{"compound": "IrLaSr", "space_group": "Cmcm", "method": "HSEsol", "calculated band gap [eV]": 0.0}
{"compound": "In3HgBa", "space_group": "I-4m2", "method": "HISS", "calculated band gap [eV]": 0.0}
{"compound": "Mo2WSTe3Se2", "space_group": "Cm", "method": "DD-r²SCANH", "calculated band gap [eV]": 1.4}
{"compound": "PtMn3C", "space_group": "P-4m2", "system": "with the lattice vectors of Mn3PtN", "method": "GGA-PBEsol", "calculated band gap [eV]": 0.0}
{"compound": "AlPbP", "space_group": "P3m1", "method": "HISS+SOC", "calculated band gap [eV]": 0.0}
{"compound": "MgCs2I2Cl2", "space_group": "I4/mmm", "method": "HSE", "calculated band gap [eV]": 4.5}
{"compound": "Sb2O5", "space_group": "Fdd2", "system": "-2% biaxial strain in the (001) plane", "method": "r²SCAN", "calculated band gap [eV]": 1.9, "experiment": "Sb2O5 (phase not stated): band gap = 3.0 eV (anodic passive film on the metal)"}
{"compound": "rhombohedral barium titanate", "space_group": "R3m", "system": "+1.5% uniaxial strain parallel to [11-20]", "method": "HSE", "calculated band gap [eV]": 3.8, "experiment": "unstrained BaTiO3 (tetragonal, P4mm): band gap = 3.2 eV (approximate)"}